Computed values

compound & space group & case & functional & remark & result \\
\hline
Hf$_{3}$Si$_{2}$ & P4/mbm, No. 127 & - & r²SCAN+rVV10 & - & elongation of the equilibrium shape 1; flatness of the equilibrium shape 1.01; mean surface energy of the equilibrium shape 2.43 J/m²; formation energy of a 5 nm particle -0.529 eV per atom; sphericity of the equilibrium shape 0.96 \\
BeTe (beryllium telluride) & F$\bar{4}$3m, No. 216 & - & HSE06 & - & complexity factor of the holes in HSE06 2.2; hole mass in HSE06, in the lightest direction 0.39 mₑ; hole mass in HSE06, in the heaviest direction 0.39 mₑ; least vertical distance from the holes' band to the next, near its edge, in HSE06 0.00 eV; assured complexity factor of the holes in HSE06 2.2; assured density-of-states mass of the holes in HSE06 0.64 mₑ \\
NbAlCa$_{2}$O$_{6}$(001) & P2$_{1}$/c, No. 14 & - & HSE06, as a correction to r²SCAN+rVV10 & edges about 2.0 eV deeper on a face of like energy & ionisation energy by HSE06 6.45 eV; electron affinity by HSE06 1.33 eV \\
CaTaO$_{2}$N (calcium tantalum oxynitride) & Pmc2$_{1}$, No. 26 & - & r2SCAN & - & density 7.23 g/cm³; energy above competing phases 1 meV/atom; cohesive energy 6.77 eV/atom \\
In$_{3}$Tb$_{10}$Sb$_{3}$(10$\bar{1}$0) & P$\bar{6}$2m, No. 189 & - & r²SCAN+rVV10 & - & surface energy 1.26 J/m² \\
InSb$_{2}$Te & P4/mmm, No. 123 & V$_{Te}^{0}$ & r²SCAN+rVV10 & - & change of the net moment by a vacancy 0.00 μB \\
Cr$_{3}$Si (trichromium silicide) & Pm$\bar{3}$n, No. 223 & - & PBEsol & - & net magnetic moment 0.00 μB per atom \\
Lu$_{2}$Se & P6$_{3}$/mmc, No. 194 & - & r2SCAN & - & largest atomic moment 0.20 μB; magnetisation 0.19 T; size of the spin polarisation at Fermi level 53 %; lead of parallel spins over the best other order 6 meV per magnetic atom \\
CoLa$_{6}$O$_{12}$ & R$\bar{3}$, No. 148 & - & r²SCAN+rVV10 & - & largest atomic moment 1.90 μB; magnetisation 0.12 T; lead of parallel spins over the best other order 4 meV per magnetic atom \\
TaZr$_{3}$N$_{2}$(221) & Cmcm, No. 63 & - & r2SCAN & - & surface energy 2.49 J/m² \\
Co2FeGa & Fm-3m & double counting: fixed, kelvin: 600, wavelength: 633 & r²SCAN+DMFT at 600 K with a fixed double counting, paramagnetic, from the conductivity under 0.5 eV & - & plasma energy of the conductivity under 0.5 eV by DMFT 3.37 eV \\
MnSr$_{2}$As$_{2}$ & Ibam, No. 72 & - & r²SCAN+rVV10 & - & shear modulus 27 GPa; Young's modulus 69 GPa \\